{"compound": "a single Cu adatom on Cu(111) with Ag in a quarter of its top layer", "method": "RPBE", "remark": "not checked against measurements; the added element's arrangement is assumed", "hopping diffusion barrier in the easiest direction [eV]": 0.396, "barrier for exchange with a surface atom [eV]": 0.875}
{"compound": "one adsorbed Co atom on a (0001)-oriented Ru substrate compressed by 3% along both in-plane directions", "method": "GGA-PBEsol", "remark": "not checked against measurements", "hopping diffusion barrier in the easiest direction [eV]": 0.258}